DFT results

compound, system, theory, bond length F-S [Å], height above the adsorbate-free surface's top heavy atom [Å]
"hydroxylated monoclinic ZrO2(-111), with 4.5 bridging OH per nm²", "F atom (bonded to S; one of 5 alike) of intact adsorbed SF6, coverage 0.75 per nm²", r2SCAN+rVV10, 1.57, 3.2